Mo(PhEt)2 adsorbed on Mo(321), PhEt: ethylbenzene
functional: rev-vdW-DF2
ZPE change on adsorption: -0.2 eV
q_ads (Bader): -1.64 e
ΔWF on adsorption, 1.67 nm² per adsorbate: -0.77 eV
largest harmonic frequency of the adsorbed species: 3096 cm^-1